Simulation summary

Crystal & Symmetry & System & Theory & Result \\
\hline
RhLiS2 & P-3m1, No. 164 & at 600 K & r2SCAN meta-GGA & median speed (heat carriers along the best direction) 3.1 km/s; median lifetime (heat carriers along the best direction) 2.7 ps \\
Bi4Sc2Ba3 & C2/m, No. 12 & at 300 K & r2SCAN+rVV10 & median speed (heat carriers along the worst direction) 0.82 km/s; median lifetime (heat carriers along the worst direction) 12 ps \\
Al4Zr2C5 & R-3m, No. 166 & at 300 K & r2SCAN meta-GGA & median speed (heat carriers along the best direction) 2.9 km/s; median lifetime (heat carriers along the best direction) 8.9 ps \\
Rb2In2As2O & C2/m & at 300 K & r2SCAN+rVV10 & median speed (heat carriers along the best direction) 1.5 km/s; median lifetime (heat carriers along the best direction) 14 ps \\
ZrGa2I6 & R-3, No. 148 & at 300 K & r2SCAN+rVV10 & median speed (heat carriers along the worst direction) 0.89 km/s; median lifetime (heat carriers along the worst direction) 13 ps \\
Mo2MnO8 & P-1, No. 2 & at 300 K & r2SCAN+U+rVV10 & median speed (heat carriers along the worst direction) 1.2 km/s; median lifetime (heat carriers along the worst direction) 13 ps \\
CoCuYBaO5 & P4mm, No. 99 & at 300 K & r2SCAN+U & median speed (heat carriers along the best direction) 2.5 km/s; median lifetime (heat carriers along the best direction) 4.6 ps \\
VP2S6 & P1, No. 1 & at 300 K & r2SCAN+rVV10 & median speed (heat carriers along the best direction) 2.7 km/s; median lifetime (heat carriers along the best direction) 15 ps \\
IrSF & R3m, No. 160 & at 300 K & r2SCAN+rVV10 & median speed (heat carriers along the worst direction) 0.96 km/s; median lifetime (heat carriers along the worst direction) 56 ps \\
Ni5O8 & C2/m, No. 12 & at 600 K & r2SCAN+U & median speed (heat carriers along the best direction) 3.3 km/s; median lifetime (heat carriers along the best direction) 9.6 ps \\
CaTa2O6 & C2/m & at 300 K & r2SCAN meta-GGA & median speed (heat carriers along the worst direction) 1.4 km/s; median lifetime (heat carriers along the worst direction) 12 ps \\
NbCsO3 & P21/c, No. 14 & at 300 K & r2SCAN meta-GGA & median speed (heat carriers along the best direction) 1.2 km/s; median lifetime (heat carriers along the best direction) 1.3 ps \\